{"formula": "bare Cu(111) versus methylated amorphous SiO2 (a model of SiOCH), with 2.8 Si-CH3 and 1.4 OH per nm²", "case": "initial uptake of pentakis(dimethylamido)tantalum after the inhibitor (dimethylamino)trimethylsilane (100 Pa; a full layer wherever it stays), p_precursor = 10 Pa", "xc": "transition-state theory on optB88-vdW//r²SCAN+rVV10 (no better than guessing on published processes)", "remark": "r2SCAN+rVV10 missed its lab check on sticking probabilities; first steps on ideal surfaces, not a film's selectivity; one patch of a glass that a learned potential made; the slab may have a lower form; this approach missed its lab check on selectivity; uptake on Cu(111) may be too high", "log10 of the uptake rate on Cu(111) over that on SiOCH (150 °C)": 3.8, "log10 of the uptake rate on Cu(111) over that on SiOCH (250 °C)": 4.1, "log10 of the uptake rate on Cu(111) over that on SiOCH (350 °C)": 4.0}